Calculated properties

| Crystal | Space group | System | Functional | Remark | Site-projected net spin of p character (PAW sphere) [electrons] |
|---|---|---|---|---|---|
| sapphire (Al2O3) | - | aluminum-site mercury (HgAl), charge +2, spin 1/2, about C1 symmetry, nucleus: O with 3 Al at 1.92 to 2.10 Å and 1 Hg at 2.05 Å, 2.69 Å from the atom with the most spin | HSE | - | 0.041 |
| monoclinic HfO2 | - | tungsten–aluminum complex (WHf–AlHf), charge -2, spin 3/2, about C1 symmetry, nucleus: O with 2 Hf at 2.04 to 2.13 Å and 1 W at 2.16 Å, 2.16 Å from the atom with the most spin | HSE | - | 0.005 |
| wurtzite AlN | P63mc | Li on Al's site next to S on N's site, charge +2, spin 3/2, about C3v symmetry, nucleus: N with 3 Al at 1.90 to 1.94 Å and 1 Li at 2.05 Å, with the most spin, mean of 3 alike | HSE | the ground state is unsure | 0.502 |
| alpha-quartz SiO2 | #154 | sodium–boron complex (Na_{i}–B_{Si}), charge -1, spin 1/2, about C1 symmetry, nucleus: O with 2 Si at 1.60 to 1.72 Å and 1 Na at 2.16 Å, 1.72 Å from the atom with the most spin | HSE | this charge is never the stable one | 0.004 |
| β-Ga2O3 | C2/m | In on Ga's site next to a vacancy of Ga, charge -1, spin 1, on the Ga site with 4 O at a mean 1.84 Å and the Ga site with 6 O at a mean 2.00 Å, about Cs symmetry, nucleus: O with 2 Ga at 1.98 Å, with the most spin | HSE | - | 0.734 |
| BN | #216 | boron-site nickel (NiB), charge +1, spin 1, about Cs symmetry, nucleus: N with 3 B at 1.53 to 1.57 Å and 1 Ni at 1.77 Å, 1.77 Å from the atom with the most spin, mean of 2 alike | HSE | - | 0.151 |
| monoclinic ZrO2 | - | titanium–magnesium complex (TiZr–MgZr), charge -1, spin 1/2, about C1 symmetry, nucleus: O with 2 Zr at 2.01 to 2.04 Å and 1 Mg at 2.10 Å, 2.71 Å from the atom with the most spin | HSE | this charge is never the stable one | 0.034 |